Simulation summary

crystal & space group & case & measured & theory & remark & result \\
\hline
Al2PI2Br & I-4 & Te on I's site & - & the study of a defect (r2SCAN, along one configuration coordinate) & - & defect emission linewidth (FWHM) at T = 300 K 0.35 eV; HR factor of the defect 11.0 \\
(0 0 1)-oriented La7Ba2As3Se6 surface & I4/mmm, tetragonal & - & - & DFT (r2SCAN) & - & electron work function 1.44 eV \\
(1 1 2)-oriented TaTiN3 surface & Cmcm, orthorhombic & - & - & DFT (PBEsol) & - & surface energy per unit area 1.41 J/m² \\
Hf3Bi4S12 & C2/m, monoclinic & - & - & HSE06+D3 & - & calculated smallest direct gap 1.89 eV; calculated Eg (with SOC) 1.28 eV; ρ_calc 6.47 g/cc; formation energy ΔEcp relative to the most competing phases 84 meV atom⁻¹ \\
AuK5Se2 & I4/mcm, tetragonal & - & - & r2SCAN+rVV10 & - & average volume per atom 30.3 Å³/atom \\
Ti6Pd2Cu2La2Sr13O35 & Cm, monoclinic & - & - & DFT (r2SCAN) & - & calculated band gap 0.98 eV \\
MgBaPF & P4/nmm, tetragonal & - & - & DFT (r2SCAN) & - & average volume per atom 22.2 Å³/atom \\
silver chromium diselenide & R3m, rhombohedral & neutral missing Ag atom (V_Ag), Ag-rich & - & r2SCAN+rVV10 & - & E_f 0.24 eV \\
In2Tl2K2RbI7 & I4/mmm, tetragonal & missing I atom (V_I) & - & r2SCAN, against HSE06's band edges & - & donor energy level below the bottom of the conduction band 0.70 eV; depth of the defect's deepest level from the nearer band edge 0.70 eV \\
Sn5Ni6Zr5 & I-4m2, tetragonal & elements: metals & - & DFT (r2SCAN) & another defect is cheaper & lowest antisite pair formation energy 3.18 eV \\
(0001)-oriented Ta4GaSe9 surface & P3m1, trigonal & - & - & r2SCAN+rVV10 & - & surface energy per unit area 0.10 J/m² \\
B2 PdAl & Pm-3m & - & density = 7.812 g/cm³ (cubic, phase stable above 1128 K, X-ray) & DFT (r2SCAN) & - & ρ_calc 7.80 g/cc; cohesive energy 4.74 eV/atom; density of states at the Fermi energy 0.297 per eV per atom \\
(0 1 1)-oriented Al3LiK6Ge2O12 surface & P1, triclinic & - & - & DFT (r2SCAN) & - & surface energy per unit area 0.87 J/m² \\
V3NiNaO9 & Ama2, orthorhombic & - & - & DFT (PBEsol) & - & ΔEf -2.08 eV/atom \\
As6S5 & P1, triclinic & - & - & r2SCAN+rVV10 & - & ρ_calc 3.59 g/cc; formation energy ΔEcp relative to the most competing phases 33 meV atom⁻¹; cohesive energy 3.18 eV/atom \\
calcium metaborate(I) & - & - & - & hybrid DFT (HSE06) & - & calculated smallest direct gap 7.29 eV \\
(1 0 0)-oriented SnCaK2O4 surface & I-4, tetragonal & - & - & the study of adsorption in HSE06 (starting from r2SCAN's structures) & - & HSE06 adsorption energy of H 0.03 eV \\
GaSc2Te & Cmcm, orthorhombic & - & - & DFT (r2SCAN) & - & ΔEf -1.02 eV/atom \\
Fe24PoS47 & Pm, monoclinic & - & - & hybrid DFT (HSE06) & - & calculated band gap 2.10 eV \\
In2Bi2Se5 & P-3m1, trigonal & - & - & r2SCAN+rVV10 & - & shear modulus 19 GPa; Young's modulus 50 GPa \\
HfScCs2O3N & P21/m, monoclinic & - & - & hybrid DFT (HSE06) & - & calculated smallest direct gap 4.31 eV \\
AlBe2ZnLiS5 & Cmc21, orthorhombic & - & - & r2SCAN+rVV10 & - & B0 70 GPa \\
Ti6N5 & P63/mcm, hexagonal & - & - & DFT (r2SCAN) & - & shear modulus 154 GPa; Young's modulus 380 GPa \\
VSbO5 & P21/c & - & - & r2SCAN+rVV10 & - & shear modulus 80 GPa; Young's modulus 203 GPa \\